First-principles data

- rhombohedral ordered Ga₀.₅Al₀.₅As₀.₅Sb₀.₅ (R3m, no. 160): PBEsol cell length a 4.173 Å, cell parameter along the c axis 20.50 Å, ρ_calc 4.728 g/cc, mean nearest-neighbour (NN) spacing 2.514 Å, min. As–1NN distance 2.472 Å, longest center-to-vertex distance in the As coordination polyhedron 2.519 Å
- monoclinic ordered CuAlSe₁.₅Te₀.₅ (C2, no. 5), under uniaxial strain of +1.6% in the [100] direction: PBE cell length a 12.91 Å, lattice constant b 5.718 Å, cell parameter along the c axis 5.756 Å, ρ_calc 4.761 g/cc, mean nearest-neighbour (NN) spacing 2.465 Å, min. Al–1NN distance 2.444 Å
- hexagonal ErCo₉In₂ (P6₃/mmc, no. 194): PBE cell length a 4.942 Å, cell parameter along the c axis 15.68 Å
- orthorhombic WTiO₄ (Cmmm, no. 65), (010)-plane biaxial strain: +2%: PBE cell length a 6.811 Å, lattice constant b 6.858 Å, cell parameter along the c axis 2.926 Å, ρ_calc 7.186 g/cc, mean nearest-neighbour (NN) spacing 2.010 Å, min. O–1NN distance 2.002 Å